Computed values

SevenNet-0 (machine-learned potential) gives cubic LiAu₂ in No. 227 a ΔEf of -0.34 eV per atom.
hybrid DFT (HSE06) gives Sc5HfMn4 in P4/mmm a ΔEf of -0.02 eV per atom.